DFT results

Crystal  Symmetry  Functional  Bulk modulus B0 [GPa]
monoclinic SnAl3Ca2Ge4  #8  PET-MAD-S 1.6 (machine-learned potential)  54
orthorhombic Ti2WSi6  #21  PET-OMAD-S (machine-learned potential)  162
orthorhombic PbNa2I4  #65  PET-OMat-S (machine-learned potential)  9
Ca4TeSIBr  P2/m  DFT-PBEsol  35
rhombohedral Al5Ga2As4Sb3  #160  N12  62
tetragonal Zr3Sc  #123  PET-OMat-S (machine-learned potential)  74
cubic IrW3  #223  DFT-r2SCAN  335
tetragonal Al2LiHf3  #123  DFT-HSE06  65